DFT results

mBEEF predicts that BaIrGeO<sub>6</sub> in P312, No. 149 (remark: not the ground state) has a volume per atom of 14.6 Å³ per atom.
r2SCAN+rVV10 gives orthorhombic CuTe (+3% (001) biaxial strain) an electronic density of states near the Fermi level (within about 0.2 eV) of 0.399 states/eV per atom, a Fermi velocity averaged over the Fermi surface of 6.514 10⁵ m/s and a half-trace of the in-plane stress tensor (compression negative) of 2.109 GPa.